Computed values

LaTaO4 [#13] by M11 -> calculated Eg 11.2 eV
YPt2B2C [#139] by DFT-r2SCAN -> N(E) within ~0.4 eV of EF 0.304 states/eV per atom